Simulation summary

Q: What does r2SCAN give for Na4Sc3PuS8 (R-3m)?
A: The m* of holes parallel to the (001) plane is 12 m_0.

Task: estimate the r²SCAN+rVV10 result for C₂H₃AgN₃O₄Re (P-1, #2).
Answer: hole mass mh at 11° off the b-axis 3.0 m_0 and hole effective mass at 11° from the a axis 7.6 m_0

Q: What does r²SCAN+U+rVV10 give for MnCl₂·H₂O (Pnma, #62)?
A: The hole effective mass along the b axis is 0.69 m_0 and the effective hole mass parallel to a is 36 m_0.

Task: estimate the r2SCAN result for LiAl(PO4)F (P-1).
Answer: hole mass mh at 9° off the b-axis 2.1 m_0, hole eff. mass (16° from [101]) 12 m_0 and hole eff. mass (13° from [10−1]) 23 m_0

Q: What does r²SCAN+rVV10 give for Ra₂AtBrF₂ (P4mm, #99)?
A: The m* of holes parallel to the (001) plane is 1.3 m_0 and the c-axis hole effective mass is 45 m_0.

Task: estimate the r²SCAN+rVV10 result for Fr₂SeBr₄ (I4/mmm, #139).
Answer: m* of holes parallel to the (001) plane 10 m_0

Q: What does r2SCAN give for Y₂MgHfO₆ (yttrium magnesium hafnium oxide) (P2₁/c, #14)?
A: The hole effective mass at 2° from the c* axis is 0.99 m_0, the hole effective mass along the b axis is 5.1 m_0 and the hole effective mass at 2° from the a axis is 7.3 m_0.

Q: What does r²SCAN+rVV10 give for C10H11NTe (P-1)?
A: The hole effective mass at 21° from the normal to the bc plane is 3.0 m_0, the hole eff. mass (8° from [011]) is 8.8 m_0 and the hole eff. mass (22° from [11−1]) is 14 m_0.